delta-tungstic oxide; PBEsol (remark: doubtful); reciprocal of the direction-averaged inverse hole effective mass: 2.050 m_e
C₈H₆N₂S₆ (P2₁/c), P = 0.5 GPa; LDA; reciprocal of the direction-averaged inverse hole effective mass: 1.029 m_e
TaLaSrBaO₆ (Cm), ε = +3% along [001], all other strain components zero; HSE06 (remark: doubtful); reciprocal of the direction-averaged inverse hole effective mass: 2.921 m_e
C6ClI2N3O6 (C2); rVV10 (remark: doubtful); reciprocal of the direction-averaged inverse hole effective mass: 2.463 m_e
Al₆Ge₅ (R3̄c); vdW-DF-cx; reciprocal of the direction-averaged inverse hole effective mass: 0.295 m_e
Rb2GeClBr5 (I4mm), +1.6% biaxial strain in the (001) plane; HSE06 (remark: doubtful); reciprocal of the direction-averaged inverse hole effective mass: 1.396 m_e
AgAuGeO2 (C2/c), on the lattice of AgAuSnO2; PBEsol (remark: doubtful); reciprocal of the direction-averaged inverse hole effective mass: 0.518 m_e
LiAgB2S4 (I-4), +2.25% shear strain between [110] and [001]; GLLB-SC (remark: doubtful); reciprocal of the direction-averaged inverse hole effective mass: 1.169 m_e
Sc2VPO8 (I-4m2), at 3 GPa; PBEsol; reciprocal of the direction-averaged inverse hole effective mass: 4.931 m_e
C₁₂H₁₂S₄ (P2₁/c), P = 2 GPa; r²SCAN+D3(BJ); reciprocal of the direction-averaged inverse hole effective mass: 0.701 m_e
Pb₂SrBaS₄ (P2/m); r²SCAN (remark: doubtful); reciprocal of the direction-averaged inverse hole effective mass: 0.402 m_e
Al₄InAsSb₄ (Imm2), in the unit cell of GaAl₄AsSb₄; optPBE-vdW; reciprocal of the direction-averaged inverse hole effective mass: 0.181 m_e
C₁₀H₄N₄S₄ (P2₁/c); r²SCAN+D3(BJ) (remark: doubtful); reciprocal of the direction-averaged inverse hole effective mass: 1.140 m_e
BaKP (F4̄3m), ε_biax = +2.4% in the (110) plane, all other strains zero; rSCAN (remark: doubtful); reciprocal of the direction-averaged inverse hole effective mass: 1.439 m_e
AlRbSbH (P6₃mc); LDA; reciprocal of the direction-averaged inverse hole effective mass: 0.271 m_e
InAs₇O₁₂ (P1); PBEsol+D3 (remark: doubtful); reciprocal of the direction-averaged inverse hole effective mass: 2.587 m_e
C₁₀H₆Ga₂F₄N₄ (C2/m); HSE06+D3 (remark: doubtful); reciprocal of the direction-averaged inverse hole effective mass: 2.890 m_e
K₃Cs₃H₄F₂ (C2); BEEF-vdW (remark: doubtful); reciprocal of the direction-averaged inverse hole effective mass: 1.465 m_e
C₁₆H₆S₆ (C2/c), P = 6 GPa; optB88-vdW; reciprocal of the direction-averaged inverse hole effective mass: 0.860 m_e
CsScTe2 (P63/mmc); LDA; reciprocal of the direction-averaged inverse hole effective mass: 0.314 m_e
C₈H₈ClNO₆ (P1̄), P = 2 GPa; HSE06+D3 (remark: doubtful); reciprocal of the direction-averaged inverse hole effective mass: 3.310 m_e
PdFr₂F₆ (Fm3̄m); SCAN+rVV10; reciprocal of the direction-averaged inverse hole effective mass: 2.832 m_e
Ca₃SrO₁₂ (C2); optB88-vdW; reciprocal of the direction-averaged inverse hole effective mass: 2.142 m_e
TlZnSbBr6 (P312), on the lattice of TlCdSbBr6; vdW-DF3-opt2; reciprocal of the direction-averaged inverse hole effective mass: 3.168 m_e
strontium sulphide (SrS) (Pm3̄m); AM05; reciprocal of the direction-averaged inverse hole effective mass: 0.414 m_e
Ga₅In₂P₆Sb (R3m); r²SCAN (remark: doubtful: the gap is so narrow that the bands may be inverted); reciprocal of the direction-averaged inverse hole effective mass: 0.191 m_e
K₂Sb₂TeSe₃ (P1); r²SCAN; reciprocal of the direction-averaged inverse hole effective mass: 1.470 m_e
carbon dioxide (CO₂) (P4₂/mnm), P = 4 GPa; LAK (remark: doubtful); reciprocal of the direction-averaged inverse hole effective mass: 2.250 m_e
Li4ZnP2 (R-3m); PBEsol; reciprocal of the direction-averaged inverse hole effective mass: 0.622 m_e
AgGdOS (P4/nmm); r²SCAN; reciprocal of the direction-averaged inverse hole effective mass: 0.625 m_e; shear modulus (VRH average): 38.12 GPa; Hill Young's modulus E_H: 99.72 GPa; second-order elastic constant C11: 168.8 GPa; second-order elastic constant C12: 67.80 GPa; second-order elastic constant C13: 54.32 GPa
chlorosilane (SiH₃Cl) (Cmc2₁); HSE06+D3 (remark: doubtful); reciprocal of the direction-averaged inverse hole effective mass: 1.795 m_e
scandium mononitride (ScN) (P4₂/mnm); PBEsol; reciprocal of the direction-averaged inverse hole effective mass: 1.643 m_e